First-principles data

r2SCAN+U+rVV10 run on CsTi2Cl7 (P2/c) finished: elastic constant (C44) = 15.4 GPa, elastic constant (C55) = 13.8 GPa, elastic constant (C66) = 12.0 GPa, elastic constant (C15) = 1.1 GPa, elastic constant (C25) = -2.6 GPa, elastic constant (C35) = -3.6 GPa
r²SCAN run on Ce4B2N5 (C2/m) finished: elastic constant (C46) = 1.5 GPa